First-principles data

Formula & Space group & Case & Theory & Remark & Result \\
\hline
monoclinic ZrO2 & - & aluminum at the zirconium position complexed with chlorine at the oxygen position (AlZr–ClO), charge +1, spin 1/2, on the O site with 3 Zr at a mean 2.09 Å, about C1 symmetry, nucleus: O with 3 Zr at 2.17 to 2.24 Å, with the most spin & hybrid DFT (HSE06) & this charge is never the stable one & ¹⁷O isotropic hyperfine coupling constant -50.8 MHz; ¹⁷O anisotropic HFCC A_aniso (A∥ = A_iso + 2A_aniso) -121 MHz; electric quadrupole interaction constant eQV_zz/h of O-17 -13.0 MHz; EFG asymmetry parameter η 0.01; Voronoi spin population of the atom 0.793 electrons; atomic s spin population ρs (PAW sphere) 0.012 electrons \\
α-Al2O3 & - & magnesium at the aluminum position complexed with nitrogen at the oxygen position (MgAl–NO), charge +3, spin 1/2, about C1 symmetry, nucleus: O with 1 N at 1.34 Å and 2 Al at 1.90 to 2.10 Å, 1.34 Å from the atom with the most spin & PBEsol on HSE06 geometries & - & ¹⁷O isotropic hyperfine coupling constant -7.06 MHz; ¹⁷O anisotropic HFCC A_aniso (A∥ = A_iso + 2A_aniso) -30.4 MHz; electric quadrupole interaction constant eQV_zz/h of O-17 -11.6 MHz; Voronoi spin population of the atom 0.172 electrons \\
monoclinic HfO2 & No. 14 & carbon at the oxygen position complexed with lutetium at the hafnium position (CO–LuHf), charge 0, spin 1/2, on the O site with 3 Hf at a mean 2.08 Å, about C1 symmetry, nucleus: O with 1 C at 1.47 Å and 3 Hf at 2.21 to 2.22 Å, 1.47 Å from the atom with the most spin & hybrid DFT (HSE06) & - & ¹⁷O isotropic hyperfine coupling constant -9.64 MHz; ¹⁷O anisotropic HFCC A_aniso (A∥ = A_iso + 2A_aniso) -11.1 MHz; electric quadrupole interaction constant eQV_zz/h of O-17 -7.39 MHz; EFG asymmetry parameter η 0.40; Voronoi spin population of the atom 0.067 electrons; atomic s spin population ρs (PAW sphere) 0.001 electrons \\